Simulation summary

[PBEsol] YFeCo (No. 74): ΔEf = -0.14 eV/atom
[HSE06] BiAu3O2Br2 (C2/m): theoretical min. direct gap = 2.34 eV